We ran PBE on CrO₈Ta₃ [Immm] (constrained to the V₃CrO₈ lattice) and found that its computed electronic band gap is 0.00 eV. We ran PBE0@PBE on matlockite-type SrFCl [P4/nmm] (-1.5% uniaxial strain along [100]) and found that its computed electronic band gap is 8.07 eV.